r²SCAN gives CsK2In3F12 [R-3m, no. 166] an electrons per atom (filled shells, Cs 5p) of 5.9, a band centre from the valence band top (filled shells, Cs 5p) of -3.84 eV, an electrons per atom (filled shells, K 3p) of 6.0, a band centre from the valence band top (filled shells, K 3p) of -9.70 eV, an electrons per atom (filled shells, In 5s) of 0.4 and a band centre from the valence band top (filled shells, In 5s) of -4.09 eV.
r²SCAN gives ScZr2Fe3 [P4/mmm, no. 123] an electrons per atom (filled shells, Sc 3d) of 1.9, a band centre from the Fermi level (filled shells, Sc 3d) of -1.52 eV, an electrons per atom (filled shells, Zr 4d) of 3.2, a band centre from the Fermi level (filled shells, Zr 4d) of -2.06 eV, an electrons per atom (filled shells, Fe 3d) of 6.9 and a band centre from the Fermi level (filled shells, Fe 3d) of -1.69 eV.
r²SCAN gives Co2Ni5 [C2/c, no. 15] an electrons per atom (filled shells, Co 3d) of 7.7, a band centre from the Fermi level (filled shells, Co 3d) of -3.06 eV, an electrons per atom (filled shells, Ni 3d) of 8.8 and a band centre from the Fermi level (filled shells, Ni 3d) of -2.45 eV.
r²SCAN+U gives Zn2CoPoO6 [C2/c, no. 15] an electrons per atom (filled shells, O 2p) of 5.1 and a band centre from the valence band top (filled shells, O 2p) of -3.24 eV.
r²SCAN+rVV10 predicts that C6H6AgNO2 [P2_1/c, no. 14] has an electrons per atom (filled shells, Ag 4d) of 9.8, a band centre from the valence band top (filled shells, Ag 4d) of -1.74 eV, an electrons per atom (filled shells, C 2p) of 2.6, a band centre from the valence band top (filled shells, C 2p) of -5.38 eV, an electrons per atom (filled shells, O 2p) of 4.7 and a band centre from the valence band top (filled shells, O 2p) of -3.85 eV.
r²SCAN gives BaYZn4 [P6/mmm] an electrons per atom (filled shells, Ba 5p) of 6.0, a band centre from the Fermi level (filled shells, Ba 5p) of -14.07 eV, an electrons per atom (filled shells, Y 4d) of 3.0, a band centre from the Fermi level (filled shells, Y 4d) of -1.89 eV, an electrons per atom (filled shells, Zn 3d) of 10 and a band centre from the Fermi level (filled shells, Zn 3d) of -7.15 eV.
r²SCAN gives Sr2CaPd6PtB2 [R-3m, no. 166] an electrons per atom (filled shells, Pd 4d) of 9.3, a band centre from the Fermi level (filled shells, Pd 4d) of -3.57 eV, an electrons per atom (filled shells, Pt 5d) of 9.3, a band centre from the Fermi level (filled shells, Pt 5d) of -2.67 eV, an electrons per atom (filled shells, B 2p) of 2.5 and a band centre from the Fermi level (filled shells, B 2p) of -4.57 eV.
r²SCAN gives VRh2Ir [Amm2, no. 38] an electrons per atom (filled shells, V 3d) of 3.8, a band centre from the Fermi level (filled shells, V 3d) of -2.31 eV, an electrons per atom (filled shells, Rh 4d) of 8.2, a band centre from the Fermi level (filled shells, Rh 4d) of -3.32 eV, an electrons per atom (filled shells, Ir 5d) of 7.8 and a band centre from the Fermi level (filled shells, Ir 5d) of -3.67 eV.
r²SCAN predicts that alpha-trizinc diphosphide [P4_2/nmc, no. 137] has an electrons per atom (filled shells, Zn 3d) of 10, a band centre from the valence band top (filled shells, Zn 3d) of -7.44 eV, an electrons per atom (filled shells, P 3p) of 4.7 and a band centre from the valence band top (filled shells, P 3p) of -3.20 eV.
r²SCAN predicts that AgCu2O2(SO4)2 [C2/m, no. 12] has an electrons per atom (filled shells, Ag 4d) of 9.9, a band centre from the Fermi level (filled shells, Ag 4d) of -1.03 eV, an electrons per atom (filled shells, Cu 3d) of 9.0, a band centre from the Fermi level (filled shells, Cu 3d) of -3.37 eV, an electrons per atom (filled shells, S 3p) of 1.2 and a band centre from the Fermi level (filled shells, S 3p) of -7.03 eV.
r²SCAN gives Ca3PtAl3 [C2/m, no. 12] an electrons per atom (filled shells, Pt 5d) of 9.2, a band centre from the Fermi level (filled shells, Pt 5d) of -3.78 eV, an electrons per atom (filled shells, Al 3p) of 2.7 and a band centre from the Fermi level (filled shells, Al 3p) of -2.04 eV.
r²SCAN gives La6Au2Zn [Immm, no. 71] an electrons per atom (filled shells, Zn 3d) of 9.9 and a band centre from the Fermi level (filled shells, Zn 3d) of -7.07 eV.
r²SCAN gives Sc2Mg3 [P4/mmm, no. 123] an electrons per atom (filled shells, Sc 3d) of 2.1 and a band centre from the Fermi level (filled shells, Sc 3d) of -0.95 eV.
r²SCAN gives Ba2MgIn [Fm-3m] an electrons per atom (filled shells, Ba 5p) of 6.0, a band centre from the Fermi level (filled shells, Ba 5p) of -14.06 eV, an electrons per atom (filled shells, In 5s) of 1.7, a band centre from the Fermi level (filled shells, In 5s) of -4.90 eV, an electrons per atom (filled shells, In 5p) of 3.3 and a band centre from the Fermi level (filled shells, In 5p) of -0.80 eV.
r²SCAN+rVV10 gives Fr2EuBr4 [I4/mmm, no. 139] an electrons per atom (filled shells, Eu 5d) of 1.2, an electrons per atom (filled shells, Eu 4f) of 7.0, a band centre from the valence band top (filled shells, Eu 4f) of -0.09 eV, an electrons per atom (filled shells, Br 4p) of 5.6 and a band centre from the valence band top (filled shells, Br 4p) of -4.52 eV.
r²SCAN predicts that Y2Cu3Au [Imm2, no. 44] has an electrons per atom (filled shells, Y 4d) of 2.1, a band centre from the Fermi level (filled shells, Y 4d) of -2.49 eV, an electrons per atom (filled shells, Cu 3d) of 9.7, a band centre from the Fermi level (filled shells, Cu 3d) of -3.25 eV, an electrons per atom (filled shells, Au 5d) of 9.6 and a band centre from the Fermi level (filled shells, Au 5d) of -5.34 eV.
r²SCAN gives Gd2Ni2In [Cmmm] an electrons per atom (filled shells, In 5s) of 1.2, a band centre from the Fermi level (filled shells, In 5s) of -5.63 eV, an electrons per atom (filled shells, In 5p) of 2.2 and a band centre from the Fermi level (filled shells, In 5p) of -1.96 eV.
r²SCAN+U predicts that Sr2CrWO6 [P2_1/c, no. 14] has an electrons per atom (filled shells, Cr 3d) of 4.1, a band centre from the valence band top (filled shells, Cr 3d) of -3.71 eV, an electrons per atom (filled shells, W 5d) of 3.3, a band centre from the valence band top (filled shells, W 5d) of -5.69 eV, an electrons per atom (filled shells, O 2p) of 5.1 and a band centre from the valence band top (filled shells, O 2p) of -4.67 eV.
r²SCAN gives YHfNi2P2 [P6_3/mmc, no. 194] an electrons per atom (filled shells, Y 4d) of 2.2, a band centre from the Fermi level (filled shells, Y 4d) of -2.81 eV, an electrons per atom (filled shells, Hf 5d) of 3.1, a band centre from the Fermi level (filled shells, Hf 5d) of -3.06 eV, an electrons per atom (filled shells, Ni 3d) of 8.9 and a band centre from the Fermi level (filled shells, Ni 3d) of -2.48 eV.
r²SCAN predicts that CsPa2F11 [Ibam, no. 72] has an electrons per atom (filled shells, F 2p) of 5.4 and a band centre from the valence band top (filled shells, F 2p) of -1.31 eV.
r²SCAN predicts that YCuOS [Pmmn] has an electrons per atom (filled shells, S 3p) of 5.0 and a band centre from the valence band top (filled shells, S 3p) of -4.16 eV.
r²SCAN gives Na2UW2O10 [P-1, no. 2] an electrons per atom (filled shells, U 6d) of 1.6, a band centre from the valence band top (filled shells, U 6d) of -3.35 eV, an electrons per atom (filled shells, U 5f) of 2.5, a band centre from the valence band top (filled shells, U 5f) of -1.77 eV, an electrons per atom (filled shells, W 5d) of 3.1 and a band centre from the valence band top (filled shells, W 5d) of -4.03 eV.
r²SCAN+rVV10 predicts that Cd4TeSeS2 [I-42m, no. 121] has an electrons per atom (filled shells, Cd 4d) of 10, a band centre from the valence band top (filled shells, Cd 4d) of -7.95 eV, an electrons per atom (filled shells, Te 5s) of 1.9, a band centre from the valence band top (filled shells, Te 5s) of -10.50 eV, an electrons per atom (filled shells, Te 5p) of 5.1 and a band centre from the valence band top (filled shells, Te 5p) of -1.62 eV.
r²SCAN+U gives LiCeSn2Br8 [P2/m, no. 10] an electrons per atom (filled shells, Br 4p) of 5.4 and a band centre from the valence band top (filled shells, Br 4p) of -2.28 eV.